[r2SCAN+rVV10] clean cation-polar (A) InP(111)-2×2 surface, reaction In(CH3)3(g) → In(CH3)2* + CH3* (dissociative adsorption; In(CH3)2 goes to the P atom and CH3 to the In atom) at two bonded surface atoms (bare In and bare P), in-plane supercell area 1.80 nm²: length of the newly formed In-P bond in the product = 2.61 Å, length of the newly formed C-In bond in the product = 2.18 Å